Simulation summary

compound	symmetry	functional	result
CsCdCo₂Cl₈	P1̄, No. 2	r2SCAN+U+rVV10	field gradient Vzz (Cs) -1.70 ×10²¹ V/m²; field gradient's asymmetry (Cs) 0.94; quadrupole coupling size (Cs) 0.141 MHz; highest NQR line (Cs) 0.027 MHz; field gradient Vzz (Cd) -0.94 ×10²¹ V/m²; field gradient's asymmetry (Cd) 0.92
Ba₂SrSnSe₄	P2/m, No. 10	r2SCAN+rVV10	field gradient Vzz (Sr) 1.24 ×10²¹ V/m²; field gradient's asymmetry (Sr) 0.15; quadrupole coupling size (Sr) 9.13 MHz; highest NQR line (Sr) 1.52 MHz; field gradient Vzz (Sn) 0.37 ×10²¹ V/m²; field gradient's asymmetry (Sn) 0.20
SrCaBiI	R3̄m, No. 166	r2SCAN+rVV10	field gradient Vzz (I) -4.58 ×10²¹ V/m²; field gradient's asymmetry (I) 0.00; quadrupole coupling size (I) 76.2 MHz; highest NQR line (I) 22.9 MHz
YMgZr	Pmmn, No. 59	r2SCAN meta-GGA	field gradient Vzz (Y) 2.58 ×10²¹ V/m²; field gradient's asymmetry (Y) 0.20; field gradient Vzz (Mg) 0.63 ×10²¹ V/m²; field gradient's asymmetry (Mg) 0.65; quadrupole coupling size (Mg) 3.02 MHz; highest NQR line (Mg) 0.847 MHz
Cs2CuNbTe4	Fddd	r2SCAN+rVV10	field gradient Vzz (Cs) -2.92 ×10²¹ V/m²; field gradient's asymmetry (Cs) 0.42; quadrupole coupling size (Cs) 0.242 MHz; highest NQR line (Cs) 0.051 MHz; field gradient Vzz (Cu) -1.20 ×10²¹ V/m²; field gradient's asymmetry (Cu) 0.21
Sc₃FeGa₃Sn₂	P6̄2m, No. 189	r2SCAN meta-GGA	field gradient Vzz (Sc) -1.17 ×10²¹ V/m²; field gradient's asymmetry (Sc) 0.58; quadrupole coupling size (Sc) 6.24 MHz; highest NQR line (Sc) 1.29 MHz; field gradient Vzz (Fe) 1.63 ×10²¹ V/m²; field gradient's asymmetry (Fe) 0.00
La₃Pd₂Al₄	C2/m, No. 12	r2SCAN meta-GGA	field gradient Vzz (Pd) 18.8 ×10²¹ V/m²; field gradient's asymmetry (Pd) 0.15; quadrupole coupling size (Pd) 301 MHz; highest NQR line (Pd) 89.8 MHz
Rh₄Pt₂In₂B	I4/mmm, No. 139	r2SCAN meta-GGA	field gradient Vzz (Rh) -2.52 ×10²¹ V/m²; field gradient's asymmetry (Rh) 0.86; field gradient Vzz (In) -2.06 ×10²¹ V/m²; field gradient's asymmetry (In) 0.00; quadrupole coupling size (In) 38.4 MHz; highest NQR line (In) 6.40 MHz
C₁₂H₆CdF₂N₂O₄	C2/c, No. 15	r2SCAN+rVV10	field gradient Vzz (F) 27.8 ×10²¹ V/m²; field gradient's asymmetry (F) 0.18
YMg₂Pd₄Sn	R3̄m, No. 166	r2SCAN meta-GGA	field gradient Vzz (Y) 3.41 ×10²¹ V/m²; field gradient's asymmetry (Y) 0.00; field gradient Vzz (Mg) -0.18 ×10²¹ V/m²; field gradient's asymmetry (Mg) 0.00; quadrupole coupling size (Mg) 0.862 MHz; highest NQR line (Mg) 0.259 MHz
NaCu2RuCl8	P-1	r2SCAN+U+rVV10	field gradient Vzz (Na) 0.60 ×10²¹ V/m²; field gradient's asymmetry (Na) 0.33; quadrupole coupling size (Na) 1.51 MHz; highest NQR line (Na) 0.771 MHz; field gradient Vzz (Cu) -6.64 ×10²¹ V/m²; field gradient's asymmetry (Cu) 0.43
CsRhP2S7	C2	r2SCAN+rVV10	field gradient Vzz (Cs) 7.54 ×10²¹ V/m²; field gradient's asymmetry (Cs) 0.59; quadrupole coupling size (Cs) 0.625 MHz; highest NQR line (Cs) 0.129 MHz; field gradient Vzz (Rh) 2.41 ×10²¹ V/m²; field gradient's asymmetry (Rh) 0.18
LaAgSn₂Te₄	P2/m, No. 10	r2SCAN+rVV10	field gradient Vzz (Ag) 2.11 ×10²¹ V/m²; field gradient's asymmetry (Ag) 0.12; field gradient Vzz (La) -2.44 ×10²¹ V/m²; field gradient's asymmetry (La) 0.20; quadrupole coupling size (La) 12.1 MHz; highest NQR line (La) 2.59 MHz
ScPTe	Pmmn, No. 59	r2SCAN+rVV10	field gradient Vzz (Sc) 0.55 ×10²¹ V/m²; field gradient's asymmetry (Sc) 0.75; quadrupole coupling size (Sc) 2.90 MHz; highest NQR line (Sc) 0.585 MHz; field gradient Vzz (P) -12.6 ×10²¹ V/m²; field gradient's asymmetry (P) 0.14
NbNiCu	Imm2, No. 44	r2SCAN meta-GGA	field gradient Vzz (Nb) 3.63 ×10²¹ V/m²; field gradient's asymmetry (Nb) 0.72; quadrupole coupling size (Nb) 28.0 MHz; highest NQR line (Nb) 4.47 MHz; field gradient Vzz (Ni) -2.63 ×10²¹ V/m²; field gradient's asymmetry (Ni) 0.93
BaCdPH	R3̄m, No. 166	r2SCAN meta-GGA	field gradient Vzz (Cd) 1.59 ×10²¹ V/m²; field gradient's asymmetry (Cd) 0.00; field gradient Vzz (P) -5.52 ×10²¹ V/m²; field gradient's asymmetry (P) 0.00; field gradient Vzz (H) 0.26 ×10²¹ V/m²; field gradient's asymmetry (H) 0.00